Computed values

* Pt3Ta (space group Pmmn): PBEsol+SOC superconducting gap 0.021 meV, London penetration depth 73 nm, coherence length 2400 nm, Sommerfeld coefficient with phonon enhancement 6.8 mJ/(K² mol of formula units), states of both spins at Fermi level 0.52 per eV per atom, plasma energy 3.1 eV
* F7NbSr (space group P21/m), at 300 K: DFT-r2SCAN lattice thermal conductivity 1.2 W/(m K), isotopically pure lattice thermal conductivity 1.2 W/(m K), lattice thermal conductivity in 100 nm grains 1.1 W/(m K), lattice thermal diffusivity 0.45 mm²/s, isochoric heat capacity 2.62 MJ/(m³ K), heat capacity weighted anharmonic linewidth percent of frequency 5.4